With HISS, we obtain for the (110) surface of InGaAlP3 [Cmc21] (7.7 Å film) a calculated smallest direct gap of 2.972 eV.
With HSE12, we obtain for TlCdCrCl₆(11-20) surface [P312] (film thickness 9.7 Å) an electron affinity of 4.79 eV.
With PBEsol, we obtain for L10 VPt(101) surface (film thickness 11.0 Å) a surface energy of 2.49 J/m2.
Calculations on ZrTi₂In₅(100) surface [I4/mmm] (film thickness 6.4 Å) with r2SCAN yield a density of states within about 0.2 eV of the Fermi level of 0.972 states/eV per atom.
With PBEsol, we obtain for Ba₃SnCl₂(100) surface [Immm] (film thickness 9.5 Å) a surface energy of 0.49 J/m2.
With HISS, we obtain for Co₃Ni₂Ag(11-20) surface [P-6m2] (film thickness 6.4 Å) a calculated band gap of 0.00 eV.
With SevenNet-0 (machine-learned potential), we obtain for titanium on the selenium site (site 2 of 2) in β-SeO₂ (1/8 substitution) (remark: doubtful: it includes the strain energy of another functional's geometry) a substitution energy of -6.45 eV.
Calculations on the neutral lanthanum vacancy in Mg₃La₃AuIn₂ [P31m] (relative to the pure elements, supercell of 27 atoms) with r2SCAN yield a defect formation energy of 3.21 eV.
Calculations on InAl₃P₃Sb(11-20) surface [R3m] (film thickness 6.1 Å) with HSE06 yield an ionization energy of 5.53 eV.
Calculations on the neutral carbon vacancy (site 3 of 3) in GeSi₂C₃ [Cm] (54-atom host supercell) with HSE06 yield a calculated widest gap near the Fermi level of 0.504 eV and a calculated gap between filled and empty levels of 0.504 eV.
Calculations on TaPt₂(001) surface [I4/mmm] (film thickness 16.8 Å) with HSEsol yield a work function of 5.61 eV.
With r2SCAN, we obtain for ScRu₄Sn₆(001) surface [I-42m] (film thickness 9.8 Å) a surface energy of 1.57 J/m2.
With HSE06, we obtain for the neutral zinc vacancy in TiNbZn₂ [P4/mmm] (relative to the pure elements, supercell of 32 atoms) (remark: doubtful: it includes the strain energy of another functional's geometry) a defect formation energy of 2.68 eV.
With PBEsol, we obtain for MoIrRh₃Ni₃ [P-4m2] a calculated band gap of 0.00 eV.
With PET-OMat-S (machine-learned potential), we obtain for Al₃Ga₃S₆TeSe₂ [Cm] a transverse speed of sound in a polycrystal of 2.470 km/s and an elastic Debye temperature of 280.0 K.
Calculations on the neutral rhodium vacancy in TiRhAs [P31m] (relative to the pure elements, supercell of 27 atoms) with r2SCAN-L (remark: doubtful: it includes the strain energy of another functional's geometry) yield a defect formation energy of 0.82 eV.